Calculated properties

Q: What does LAK give for PbInI3 in Cmcm?
A: The ΔH_f is -0.94 eV/atom.

Q: What does HSE06 hybrid DFT give for Al2In2As3Sb in R3m?
A: The computed bandgap is 0.22 eV.

Q: What does DFT (PBEsol) give for PbSn2Se3 in Immm?
A: The computed bandgap is 0.00 eV.

Task: estimate the optPBE-vdW result for Al2Cu4Y3 in C2/m.
Answer: density of electronic states g(E) within roughly 0.2 eV on either side of the Fermi level 0.731 states/eV per atom